(0 1 0) orthorhombic PbCl₂ surface, 4.5-Å-thick slab / DFT-LDA / E_vac − E_VBM 7.42 eV
(1 0 0) CuAgS surface (space group Cmcm, #63), 5.8-Å-thick slab / DFT (PBE) / E_vac − E_VBM 5.44 eV